Calculated properties

[a mean-field microkinetic model on r2SCAN+rVV10//rev-vdW-DF2 (worse than guessing on published processes)] thermal ALD of Pt on Pt(111) from Pt(CH3)2(cod), then NH3, then H2, doses: 10 Pa for 2 s then 100 Pa for 10 s then 100 Pa for 10 s, with 5 s purges, cod: 1,5-cyclooctadiene (remark: this model missed its lab check; the precursor already loosens a ligand as it lands; the model has no sink for the precursor's carbon, so any that stays limits growth; no growth of Pt; that may be false, as this functional puts deposition too far uphill): net Pt growth per cycle (100 °C) = 0.00 atoms/nm²